Compound, Symmetry, Functional, Result
tetragonal RbK2RuO4, "I-4, No. 82", r²SCAN shifted to the HSE06 gap, n(0) 1.83; optical dielectric constant 3.35; optical constant n at 589 nm 1.97; long-wavelength birefringence 0.192; refractive-index anisotropy at 589 nm 0.307; lowest photon energy with direct absorption coefficient α_dir ≥ 1 μm⁻¹ 2.35 eV
orthorhombic RbLa2CuS4, "Cmcm, No. 63", r²SCAN+rVV10, energy offset between the first and second valence bands 0.00 eV
cubic YMgCuAu, "F-43m, No. 216", r2SCAN, mean atoms-in-molecules (AIM) charge on Y 1.68 e; mean atoms-in-molecules (AIM) charge on Mg 1.53 e; mean atoms-in-molecules (AIM) charge on Cu -1.12 e; mean atoms-in-molecules (AIM) charge on Au -2.08 e
KCu2MoBr8, P-1, r²SCAN+U+rVV10, ΔEf -0.80 eV per atom
rhombohedral Ta2CSe2, "R-3m, No. 166", HSE06, calculated band gap with SOC 0.00 eV
tetragonal Y4AsTe3, "I4/mmm, No. 139", r²SCAN+rVV10, N_4d(EF) of Y in states/(eV·Y atom) 0.70; N_4s(EF) of As in states/(eV·As atom) 0.003; N_4p(EF) of As in states/(eV·As atom) 0.066; N_5s(EF) of Te in states/(eV·Te atom) 0.006; N_5p(EF) of Te in states/(eV·Te atom) 0.063
orthorhombic Ba4Sn3O10, "Cmce, No. 64", r2SCAN, pressure coefficient of the band gap dE_g/dP 55.4 meV/GPa; calculated derivative of the band gap with respect to ln V -4.84 eV; calculated dE_g^dir/d ln V -5.16 eV; bulk modulus (K) 87.4 GPa
rhombohedral Rb3Bi3USe8, "R-3m, No. 166", HSE06, calculated direct band gap 2.16 eV
orthorhombic Ba2AuSi, "Cmcm, No. 63", r2SCAN, Ba 5p PDOS per atom integrated over occupied states 6.0; centroid of the occupied Ba 5p PDOS (EF = 0) -14.11 eV; Au 5d PDOS per atom integrated over occupied states 9.8; centroid of the occupied Au 5d PDOS (EF = 0) -4.83 eV; Si 3p PDOS per atom integrated over occupied states 3.5; centroid of the occupied Si 3p PDOS (EF = 0) -2.03 eV
orthorhombic CrBAsO, "Pmc21, No. 26", r2SCAN, ρ × λ (worst axis) 165 ×10⁻¹⁶ Ω m²
triclinic RbMnP2Se7, "P1, No. 1", r²SCAN+rVV10, ΔEf -0.49 eV per atom
rhombohedral CsPuS2, "R-3m, No. 166", r²SCAN+rVV10, mh* (ab plane) 0.49 m_0; hole mass parallel to the c-axis 7.3 m_0